First-principles data

We ran rev-vdW-DF2 on solid Cu2(iPr-amd)2 (molecular crystal, sp. gr. C2/c, Z(primitive) = 4) (remark: this method missed its lab check on differences between like compounds; melting and decomposition are ignored; this method overstates metal-organics' vapor pressures, on average over tenfold; a very soft mode may overstate the entropy and pressure; this functional's sublimation energies depend on the pseudopotentials) and found that its vapour pressure at 150 °C expressed as log₁₀(p/Pa) is 0.5.

When solid C16H36N2O2Sb2 (SMILES CC(C)(C)[O][Sb]12=[Sb]([O]C(C)(C)C)([N]1C(C)(C)C)[N]2C(C)(C)C) (molecular crystal, sp. gr. P21/c, Z(primitive) = 2) is calculated with PBE0-D4//rev-vdW-DF2 (remark: the same calculation in rev-vdW-DF2 missed its lab check on differences between like compounds; melting and decomposition are ignored), the vapour pressure at 25 °C expressed as log₁₀(p/Pa) is -1.6, the vapour pressure at 100 °C expressed as log₁₀(p/Pa) is 2.2, the vapour pressure at 150 °C expressed as log₁₀(p/Pa) is 4.0, the vapour pressure at 200 °C expressed as log₁₀(p/Pa) is 5.4 and the solid–vapour equilibrium temperature at 1 Torr is 370 K.

We ran r2SCAN-D4//rev-vdW-DF2 on solid Fe(C8H7F3NOS)2(OtBu) (C8H7F3NOS has SMILES Cc1nc(C=C([O-])C(F)(F)F)sc1C) (molecular crystal, sp. gr. P-1, Z(primitive) = 2) (remark: the same calculation in rev-vdW-DF2 missed its lab check on differences between like compounds; melting and decomposition are ignored; this method overstates metal-organics' vapor pressures, on average over tenfold; a very soft mode may overstate the entropy and pressure) and found that its vapour pressure at 25 °C expressed as log₁₀(p/Pa) is -8.1, its vapour pressure at 175 °C expressed as log₁₀(p/Pa) is 1.4, its vapour pressure at 225 °C expressed as log₁₀(p/Pa) is 3.2, its vapour pressure at 275 °C expressed as log₁₀(p/Pa) is 4.7 and its solid–vapour equilibrium temperature at 1 Torr is 467 K.